Simulation summary

VWSe$_2$Te$_2$ [P3m1, #156], on the lattice of NbWSe2Te2 by PBE+D3(BJ) -> DOS near E$_F$ (about ±0.2 eV) 0.257 states/eV per atom, degree of spin polarisation around E$_F$ -42.80 %, maximum site-projected spin moment 0.803 μB